Calculated properties

rhombohedral BiFeO3 (R3c) was studied in r²SCAN, with HSE06's ε∞, where its highest Γ-point phonon frequency including LO–TO splitting equals 630 cm⁻¹.